First-principles data

At the r²SCAN+rVV10 level, Pm-3m CsCl(110) on Pnma CsPbBr3(010), fit 2 shows a work of separation of 0.307 J m⁻², a shortest interfacial contact distance of 2.91 Å and an interfacial dipole of -1.29 eV.
At the r²SCAN+rVV10 level, KCl(110)/K2Se(110) shows a work of separation of 0.325 J m⁻², a shortest interfacial contact distance of 3.06 Å and an interfacial dipole of 0.108 eV.
At the r²SCAN+rVV10 level, Cu3TaTe4(100)/PbZrO3(001) shows a work of separation of 0.850 J m⁻², a shortest interfacial contact distance of 1.85 Å and an interfacial dipole of -0.194 eV.
At the r²SCAN+rVV10 level, hexagonal GaN(11-20)/SeO2(100) shows a work of separation of 0.687 J m⁻², a shortest interfacial contact distance of 1.83 Å and an interfacial dipole of -0.120 eV.
According to r²SCAN+rVV10, Fm-3m BaF2(110) on Imma Zn2SnO4(010) [spinel (110)], fit 2 has a work of separation of 1.30 J m⁻², a shortest interfacial contact distance of 2.10 Å and an interfacial dipole of -1.93 eV.
At the r²SCAN+rVV10 level, LaPb3(111)/BAs(111)A, lattice match 2 (remark: this method failed a lab check: work of separation) shows a work of separation of 1.84 J m⁻².
At the r²SCAN+rVV10 level, Au(111)/TiGe2(010) shows a work of separation of 2.31 J m⁻², a shortest interfacial contact distance of 2.50 Å and a ΔΦ (Au relative to TiGe2) of 0.596 eV.
According to r²SCAN+rVV10, Pm-3m PrCd(100) on Fm-3m LiF(100) (remark: this method failed a lab check: work of separation) has a work of separation of 0.357 J m⁻².
According to r²SCAN+rVV10, RuAl(110)/rock-salt NbN(100) has a work of separation of 3.15 J m⁻², a shortest interfacial contact distance of 2.12 Å and a ΔΦ (RuAl relative to NbN) of 1.68 eV.
According to r²SCAN+rVV10, Ca(100)/Mo(100), lattice match 3 has a work of separation of 1.84 J m⁻², a shortest interfacial contact distance of 2.89 Å and a ΔΦ (Ca relative to Mo) of -1.16 eV.
At the r²SCAN+rVV10 level, Ag(111)/SiC(110) (F-43m) (remark: this method failed a lab check: work of separation) shows a work of separation of 1.86 J m⁻².
According to r²SCAN+rVV10, Ho(0001)/Sr3As4(010) (remark: this method failed a lab check: work of separation) has a work of separation of 2.06 J m⁻².
According to r²SCAN+rVV10, a Cr(110)/TiO2(110) (brookite structure) stack (remark: this method failed a lab check: a work of adhesion's change between two substrates) has a work of separation of 1.98 J m⁻², a Wad (capped at 2γ_metal) of 1.98 J m⁻² and a wetting angle of 112 degrees.
At the r²SCAN+rVV10 level, CaTiO3(100)/cubic LaAlO3(110) shows a work of separation of 3.27 J m⁻², a shortest interfacial contact distance of 1.91 Å and an interfacial dipole of -0.209 eV.
According to r²SCAN+rVV10, TiSb2(112)/BP(111)A, lattice match 3 (remark: this method failed a lab check: work of separation) has a work of separation of 1.67 J m⁻².
At the r²SCAN+rVV10 level, Gd2Ti2O7(110)/KZnF3(110) shows a work of separation of 0.890 J m⁻², a shortest interfacial contact distance of 1.91 Å and an interfacial dipole of -0.201 eV.
According to r²SCAN+rVV10, cubic ZnS(111)B/ε-GaSe(0001), lattice match 2 has a work of separation of 0.470 J m⁻², a shortest interfacial contact distance of 2.47 Å and an interfacial dipole of 0.717 eV.
According to r²SCAN+rVV10, InF3(01-12)/Ta3N5(110) has a work of separation of 1.08 J m⁻², a shortest interfacial contact distance of 2.03 Å and an interfacial dipole of 0.293 eV.
According to r²SCAN+rVV10, Fm-3m LaS(100) on Fm-3m Yb(100) has a work of separation of 1.00 J m⁻² and a shortest interfacial contact distance of 2.82 Å.
According to r²SCAN+rVV10, t-ZrO2(100)/Sr2SnS4(100) has a work of separation of 0.906 J m⁻², a shortest interfacial contact distance of 2.43 Å and an interfacial dipole of 0.533 eV.
According to r²SCAN+rVV10, hexagonal GaN(11-20)/Y2MoO6(100) has a work of separation of 1.16 J m⁻², a shortest interfacial contact distance of 1.94 Å and an interfacial dipole of 0.368 eV.
At the r²SCAN+rVV10 level, P63/mmc Ti(0001) on P63/mmc InGaO3(0001) (remark: this method failed a lab check: work of separation) shows a work of separation of 4.49 J m⁻².
At the r²SCAN+rVV10 level, Au(110)/Fe3Al(110) shows a work of separation of 3.24 J m⁻², a shortest interfacial contact distance of 2.62 Å and a ΔΦ (Au relative to Fe3Al) of 0.213 eV.
At the r²SCAN+rVV10 level, CuCl(110)/Sr3V2O8(01-12) shows a work of separation of 0.815 J m⁻², a shortest interfacial contact distance of 1.82 Å and an interfacial dipole of 1.61 eV.